First-principles data

We ran WC on ordered Hf₁.₅Ti₀.₅Pt₃ in Amm2, #38 (biaxially strained by +1% in the (001) plane) and found that its density of states within about 0.2 eV of the Fermi energy is 0.507 states/eV per atom.

We ran GGA-PBEsol on Zn2Ta3O8 in C2/m and found that its formation enthalpy is -2.20 eV atom⁻¹.